Crystal  Space group  System  Functional  Computed band-gap energy [eV]
cubic Ti-Ag-Cu compound TiAgCu₄  F4̄3m  -  r²SCAN-L  0.00
trigonal Hf₂SSe₂Te  P3m1  uniaxially strained by -0.75% along [112̄0]  BEEF-vdW  0.00
Y4SiGeS2  I-4m2  -  r²SCAN+SOC  0.00
TiPdAl  P-62m  -  DFT-r2SCAN  0.00
Ga2AlPAs2  Imm2  -  DFT-HSE06  2.04
monoclinic Ag₂CdGeS₃Se  Cm  -  HLE16  1.51
monoclinic Li₃BrICl  Cc  -  r²SCANh  5.65
monoclinic HfZrTiS₆ (hafnium zirconium titanium sulfide)  Cm  uniaxially strained by +2.4% along [010]  HSE06+D3(BJ)  1.31